{"compound": "the gas-phase ion-pair formation e⁻ + LaCp2H → LaCp2⁺ + H⁻ + e⁻", "method": "B2GP-PLYP-D3(BJ)//ωB97X-D3(BJ)", "remark": "not checked against measurements", "thermochemical threshold energy at 0 K [eV]": 6.91}
{"compound": "OH adsorbed on Al/Rh-terminated RhAl(110) precovered with 5.9 Al(CH3) per nm²", "system": "1.01 nm² cell", "method": "RPBE//rev-vdW-DF2", "remark": "the same calculation in rev-vdW-DF2 missed its lab check on clean surfaces; the surface itself rearranges", "formation energy (against H2O(g) and H2(g)) [eV]": -0.18, "change in adsorption energy from the clean surface (positive if weaker) [eV]": 0.00}
{"compound": "dissociation of adsorbed O₃ into adsorbed O₂ and O on O-precovered Ir(211) (9.1 O atoms per nm²)", "system": "cell cross-section 1.09 nm^2", "method": "optB88-vdW//rev-vdW-DF2", "remark": "the same calculation in rev-vdW-DF2 missed its lab check on clean surfaces' barriers; the layer rearranges into a higher form than its reference, and a lower one may exist; the layer has a lower arrangement that the search missed; the search may have missed a lower arrangement of the layer; no saddle, as the path falls straight to the products", "energy of the proposed path's top above the separately adsorbed products [eV]": 2.60}
{"compound": "β-Si3N4(0001) with 6.0 NH2 and 6.0 NH per nm²", "system": "C atom (in C8H21N3Ta; bonded to 2 H, N and C; one of 2 alike) of the adsorbed product of the step N-Ta(NtBu)(NEt2)2* + NH3 → N-Ta(NtBu)(NH2)(NEt2)* + HNEt2 (earlier: Ta(NtBu)(NEt2)3 binds at N-H and loses NEt2 as HNEt2), coverage 0.67 per nm²", "method": "HSE06 ΔSCF on r2SCAN+rVV10 geometries", "remark": "its lab check passed, but had no case like this; the product may have lower forms", "core-level C 1s binding energy (from the vacuum level of the adsorbate-free surface, calibrated to one measured line) [eV]": 290.13}
{"compound": "an extra Rh atom in amorphous Nb2O5", "system": "charge 0, mean over cells' lowest sites", "method": "HSE06 on r2SCAN geometries", "remark": "not checked against measurements; a learned potential made the glass; an electronic state is unsure; the glass settled further in some cells", "solution energy (against a free Rh atom) [eV]": -2.64}
{"compound": "clean InAs (110) facet", "system": "reaction CBr4(g) → CBr3* + Br* (dissociative adsorption; CBr3 goes to the In atom and Br to the As atom) at two bonded surface atoms (bare In and bare As), periodic surface cell, 1.57 nm²", "method": "transition-state theory on HSE06-D3(BJ)//r2SCAN+rVV10", "remark": "r2SCAN+rVV10 missed its lab check on barriers; its electronic state is in doubt; other bonds change too; the saddle may be that of another motion", "log10 of the rate of crossing the barrier in s⁻¹ (from the gas at 1 Torr, per free site, 400 °C)": 2.6, "log10 of the rate of crossing the barrier in s⁻¹ (from the gas at 1 Torr, per free site, 550 °C)": 2.5, "log10 of the rate of crossing the barrier in s⁻¹ (from the gas at 1 Torr, per free site, 700 °C)": 2.5}
{"compound": "dipolar dissociation (DD) channel e⁻ + NbBr₅ → Br⁻ + [NbBr₄]⁺ + e⁻ (gas phase)", "method": "CCSD(T)//ωB97X-D3(BJ)", "remark": "not checked against measurements", "thermochemical threshold energy at 0 K [eV]": 6.31}
{"compound": "alpha-quartz silica", "space_group": "P3₂21, #154", "system": "P-O pair (P_Si–Oᵢ), M_tot = 0 μ_B at q = +1, M_tot = 1 μ_B at q = 0, metastable state at q = 0", "method": "HSE06 hybrid DFT", "remark": "a lower electronic state was found; such values missed their lab check", "relaxation energy (charge +1, from the geometry of charge 0) [eV]": 3.65}
{"compound": "interstitial H defect in the near-interface region of an amorphous HfO₂/monolayer WSe₂ stack", "system": "depth of 5.3 Å in amorphous HfO₂ from interface 1, 1 O neighbor(s) in charge state +1, 3 Hf neighbor(s) in charge state -1", "method": "HSE06+D3(BJ)", "remark": "one site in one model; shallow levels aren't counted; its depth differs with its charge", "stable charge with the Fermi level at the VBM of monolayer WSe2 [e]": 1, "stable charge with the Fermi level at the CBM of monolayer WSe2 [e]": -1}
{"compound": "monoclinic gallium oxide", "system": "Hf-vacancy pair (Hf_Ga–V_Ga), at Ga sites with 4 O neighbors (average 1.84 Å) and 4 O neighbors (average 1.84 Å), spin moment 2 μB in the +2 charge state and 1 μB in the +1 charge state", "method": "r2SCAN meta-GGA", "remark": "the spin is unsure; one charge is never the lowest (negative U); the pair isn't bound at some charges; such energies were too low in their lab check", "vertical emission energy if radiative (electron capture at charge +2) [eV]": 0.46}
{"compound": "gaseous RuH(PF3)", "system": "name: hydrido(trifluorophosphine)ruthenium", "method": "binary-encounter-Bethe (BEB) theory on G0W0 levels//ωB97X-D3(BJ)", "remark": "not checked against measurements", "total electron-impact ionization cross section at 8 eV [Å²]": 0.00340, "total electron-impact ionization cross section at 10 eV [Å²]": 0.565, "total electron-impact ionization cross section at 12 eV [Å²]": 1.46, "total electron-impact ionization cross section at 15 eV [Å²]": 2.94, "total electron-impact ionization cross section at 20 eV [Å²]": 5.46, "total electron-impact ionization cross section at 30 eV [Å²]": 9.30}
{"compound": "pristine Ti(0001)", "system": "surface Ti atom (bonded to 9 Ti, and to S of the adsorbate; 0.1 Å below the adsorbate-free surface's top heavy atom) beside reacted EtSH (split into C2H5S (on Ti) and H (on Ti)), adsorbed at a surface density of 0.84 × 10¹⁴ per cm²", "method": "r2SCAN on r2SCAN+rVV10 geometries", "remark": "other products may be lower", "Bader charge of Ti (ground state) [e]": -0.12, "Bader charge of Ti (with the core hole, counting its charge) [e]": -0.64}